Calculated properties

| crystal | space group | case | method | remark | result |
|---|---|---|---|---|---|
| Pb3SnSe2Te2 | P1 | Bi_Te (next to 4 Pb and 2 Sn), 1 out of 8 | optB88-vdW | doubtful: it includes the strain energy of another functional's geometry | substitution energy 1.62 eV |
| Pd2AuSn4(10-11) | R-3m | 3.7 Å thick layer | r²SCAN+SOC | - | calculated band gap 0.00 eV |
| Y3Pd12In | P4/mmm | Hf_Y (site 2 of 2), 1 out of 6 | DFT (r2SCAN) | - | lattice constant a 4.066 Å; lattice constant c 16.16 Å; mean distance from the doped site to its 12 nearest neighbours 2.830 Å; change in volume per atom -1.103 % |
| β-RbCrCl3(1 0 0) | - | 6.0 Å thick layer | PBEsol+SOC | not the ground state | net magnetic moment 0.80 μB per atom |
| Pt3Ni5 | P4/mmm | - | MEAM (force field) | - | shear modulus (Hill average) 68.65 GPa; Young's modulus (Hill average) 186.1 GPa; elastic constant C11 368.1 GPa; elastic constant C12 150.0 GPa; elastic constant C13 172.7 GPa; elastic constant C33 236.6 GPa |
| InVO4 | Pnc2 | neutral V vacancy, 24-atom cell | DD-PBE0 | - | calculated widest gap near the Fermi level 0.972 eV; calculated gap between filled and empty levels 0.967 eV; net spin moment of the cell 5 μB; largest spin moment on one atom 0.756 μB |
| Ba2SrAg | R3m | - | vdW-DF3-opt2 | - | density of states within about 0.2 eV of the Fermi level 1.249 states/eV per atom; mean Fermi velocity 2.183 10⁵ m/s |
| trizinc divanadate | Cmce | Ag_V, 1 out of 4 | SCAN+rVV10 | doubtful: it includes the strain energy of another functional's geometry | substitution energy 12.45 eV |